DFT results

With r²SCAN+rVV10, we obtain for IrO3F (space group P21/c) (remark: the magnetic order is undecided) a net magnetization of 0.1 μB per atom.
Calculations on MgSnSe (magnesium tin selenide) (space group P4/nmm) with r²SCAN+rVV10 yield a net magnetization of 0.0 μB per atom.
With r²SCAN+U, we obtain for ferric orthophosphate (space group Pbca) a net magnetization of 0.0 μB per atom.
Calculations on Zn₂CoF₆ (zinc cobalt fluoride) (space group P4₂/mnm) with r²SCAN+U (remark: the magnetic order is undecided) yield a net magnetization of 0.0 μB per atom.
Calculations on WFe3Pd4 (space group I4/mmm) with r²SCAN yield a net magnetization of 1.0 μB per atom.
With r²SCAN+rVV10, we obtain for Ni2HfZrS6 (space group C2/m) a net magnetization of 0.0 μB per atom.
Calculations on Sc3GaN4 (space group P-43m) with r²SCAN yield a net magnetization of 0.0 μB per atom.
With r²SCAN, we obtain for ScCa₂SbO₆ (space group P2₁/c) a net magnetization of 0.0 μB per atom.
Calculations on Au2SbI (space group P21/m) with r²SCAN+rVV10 yield a net magnetization of 0.0 μB per atom.
With r²SCAN, we obtain for Al₃GaLiAs₃Se₂ (space group Imm2) a net magnetization of 0.0 μB per atom.
Calculations on WNi₃P₅ (tungsten nickel phosphide) (space group R3m) with r²SCAN+rVV10 yield a net magnetization of 0.0 μB per atom.
Calculations on the La-Ru-Pb compound La₃RuPb (space group Cmcm) with r²SCAN yield a net magnetization of 0.1 μB per atom.
With HSE06, we obtain for MgCs₆Ge₆Si₂ (space group Fmm2) a net magnetization of 0.0 μB per atom.
Calculations on Y2Mg4C3Se (space group P21/c) with r²SCAN+rVV10 yield a net magnetization of 0.0 μB per atom.
With r²SCAN, we obtain for Pt3RhO5 (space group P-3m1) (remark: the magnetic order is undecided) a net magnetization of 0.0 μB per atom.
Calculations on β-Sn₅Ti₆ with r²SCAN (remark: the magnetic order is undecided) yield a net magnetization of 0.0 μB per atom.
Calculations on Cu₂Mo₂S₅ (copper molybdenum sulfide) (space group P2₁) with r²SCAN+rVV10 yield a net magnetization of 0.0 μB per atom.
With r²SCAN, we obtain for ScPdAs (scandium palladium arsenide) (space group F-43m) a net magnetization of 0.0 μB per atom.
Calculations on GaTe2O4F3 (space group C2/c) with HSE06+D3 yield a net magnetization of 0.0 μB per atom.
Calculations on Cr₅Ge₃C (space group P6₃/mcm) with r²SCAN yield a net magnetization of 1.0 μB per atom.
With r²SCAN, we obtain for Pt₃Ge₅ (platinum germanide) (space group P2₁) a net magnetization of 0.0 μB per atom.
Calculations on Pu5AgHg2 (space group P2/m) with r²SCAN (remark: the magnetic order is undecided) yield a net magnetization of 0.0 μB per atom.
With r²SCAN, we obtain for Sr₅C₂Te (space group Cmmm) a net magnetization of 0.0 μB per atom.
With r²SCAN+rVV10, we obtain for the La-Pd-Ag-Bi compound La₂PdAg₂Bi₄ (space group P4/mmm) a net magnetization of 0.0 μB per atom.